the Cr-Fe-Ru compound CrFeRu2 (space group #123) was studied in r2SCAN meta-GGA, where its width of hyperbolic range equals 0.00 eV and its mean interband ε2 from 800 to 2500 nm equals 56.
barium magnesium gold germanide (Ba2Mg4AuGe3) (space group #115) was studied in r2SCAN meta-GGA, where its permittivity at 633 nm (ε1) equals 3.6 and its permittivity at 633 nm (ε2) equals 11.
Within r2SCAN shifted to the HSE06 gap, Cu1 H2 Na5 O4 (space group #62) is found to have a refractive index at long wavelengths of 1.63, an electronic permittivity of 2.66, a refractive index at 589 nm of 1.67, a birefringence at long wavelengths of 0.006, a birefringence at 589 nm of 0.015 and a Abbe number of 21.
cesium lead bismuth iodide (CsPbBiI6) (space group #149) was studied in r2SCAN+rVV10, where its formation energy equals -0.8 eV/atom.